First-principles data

With DFT-r2SCAN, we obtain for an In atom (neighbours O at 2.07, 2.07, 2.08, 2.17 and 2.38 Å; nearest metal In at 3.20 Å; 3.88 Å from the defect) at interstitial H (charge 0; as H on metal; nearest metals Zn at 1.7 Å, Zn at 2.0 Å, Ga at 2.7 Å, Zn at 2.9 Å and In at 3.2 Å) in amorphous InGaZnO₄ (a-InGaZnO₄) (remark: a learned potential made the glass; this method's Ga and In couplings were 30 to 70% too small in two measured radicals; the isotropic part lacks core polarization; this form is never the stable one in HSE06) a ¹¹⁵In hyperfine tensor average (A_xx + A_yy + A_zz)/3 of -31.6 MHz, a smallest-magnitude principal value of the ¹¹⁵In hyperfine tensor of -30.5 MHz, a principal value of A(¹¹⁵In) with the second-largest magnitude of -31.8 MHz and a largest-magnitude principal value of the ¹¹⁵In hyperfine tensor of -32.6 MHz.
Calculations on an isolated slab with 8 metal-atom layers built from bulk ferroelectric Pca21 HfO₂ in the (011) orientation (polar axis: c, cell area: 37 Å², adsorbed H₂O: 2 per face, H⁺ moved from positive to negative face: 1) with r2SCAN+rVV10 (remark: not checked against measurements) yield a mean metal–H₂O distance for H₂O bonded to 1 metal atom at the negative polar face of 2.29 Å and a mean net charge from Bader analysis of H₂O with 1 cation neighbour on the polarisation's negative face of 0.03 e.
With rev-vdW-DF2//r2SCAN+rVV10, we obtain for the reaction C11H19O2* + H2O → Hthd + OH* at a full inhibitor layer of 2,2,6,6-tetramethyl-3,5-heptanedione (enol) (bound by Hthd + OH* → C11H19O2* + H2O; 1.4 per nm²) on a-SiO₂ (4.1 OH/nm²) (surface cell area 1.45 nm²) (remark: r2SCAN+rVV10 missed its lab check on layers' densities and losses; one patch of a glass that a learned potential made; the reference surface relaxed to a lower form; the slab has a lower form) a transition-state energy relative to the adsorbed state of 1.16 eV, a ΔE‡ relative to the separated reactants of 0.76 eV, a reaction energy to the adsorbed products, relative to the separated reactants of -0.24 eV, a reaction energy to the fully separated products, referenced to the separated reactants of 0.30 eV and a byproduct desorption energy, E_des of 0.54 eV.
With DFT-r2SCAN, we obtain for bulk GaAs (F-43m) in which 1.56% of the gallium sites are occupied by silicon (impurity density 3.4×10²⁰ cm⁻³) (regularly spaced neutral dopants, constrained to the pristine r2SCAN cell, no SO coupling) (remark: not checked against measurements; the sampled k-points may miss some valleys) a Fermi level position with respect to the conduction band edge (E_F − E_c) of 0.633 eV.